First-principles data

Q: What does r2SCAN+rVV10 give for ordered Ag5Ga0.5Al2.5F14 (P4/m)?
A: The mass per unit volume is 5.55 g/cm³, the energy above the convex hull of competing phases is 7 meV per atom and the atomisation energy per atom is 4.37 eV per atom.